DFT results

compound  symmetry  method  result
SmB3O6  C2/c  DFT (r2SCAN)  mean Bader charge (Sm) 2.33 e; mean Bader charge (B) 2.44 e; mean Bader charge (O) -1.61 e
Ti₆MnCu  I4/mmm, No. 139  DFT (r2SCAN)  field gradient Vzz (Mn) -3.58 ×10²¹ V/m²; field gradient's asymmetry (Mn) 0.00; quadrupole coupling size (Mn) 28.5 MHz; highest NQR line (Mn) 8.56 MHz; field gradient Vzz (Cu) -0.61 ×10²¹ V/m²; field gradient's asymmetry (Cu) 0.00
V₂OF₇  Pc, No. 7  r2SCAN+U+rVV10  formation energy -2.81 eV per atom
Tl3Y2SbSe6  C2/m  hybrid DFT (HSE06)  theoretical least direct gap 1.67 eV; theoretical band gap with spin-orbit coupling 0.88 eV; theoretical least direct gap with spin-orbit coupling 1.53 eV
Cs₂Th(BO₃)₂  R-3m, No. 166  hybrid DFT (HSE06)  theoretical least direct gap 5.80 eV; theoretical band gap with spin-orbit coupling 5.80 eV; theoretical least direct gap with spin-orbit coupling 5.80 eV
NiMn2S4  Fd-3m  r2SCAN + spin-orbit coupling  orbital moments (spins along a, Ni) 0.076 μB
SrAg₆Zn₆  Immm, No. 71  DFT (r2SCAN)  colour CIELAB (L*) 90; colour CIELAB (a*) 0.00; colour CIELAB (b*) 5; colour CIELAB (C*) 5
La3Au2Si3  Cmcm  DFT (r2SCAN)  states at Fermi level with spin-orbit coupling 0.79 per eV per atom
AgSeH  Aem2, No. 39  r2SCAN+rVV10  hole mass (along b) 0.28 m_e; hole mass (along c) 0.54 m_e; hole mass (along a) 1.0 m_e
ScZr₃Zn₄  P4/mmm, No. 123  DFT (r2SCAN)  shear modulus 47.3 GPa; Young's modulus 123 GPa; Poisson ratio 0.30; density 6.56 g/cm³; hydrostatic bulk modulus 105 GPa; universal anisotropy index 1.8
C₁₂H₈CdN₂O₄S  P-42₁m, No. 113  r2SCAN+rVV10  mean Bader charge (N) -1.31 e; mean Bader charge (H) 0.11 e; mean Bader charge (Cd) 1.41 e; mean Bader charge (C) 0.16 e; mean Bader charge (O) -1.42 e; mean Bader charge (S) 4.08 e
r-boron monosulfide  -  r2SCAN+rVV10  volume 13.7 Å³ per atom